- NiAl on AlN(0001): r²SCAN with HSE06 band edges (remark: this method failed its lab check) n-type Schottky barrier 2.58 eV, p-type Schottky barrier 3.03 eV
- P-3m1 Ta2C(0001) on F-43m CdS(111)A: r²SCAN+rVV10 with HSE06 band edges (remark: this method failed a lab check: a barrier's change between two metals on one substrate) n-type Schottky barrier 0.16 eV, p-type Schottky barrier 1.95 eV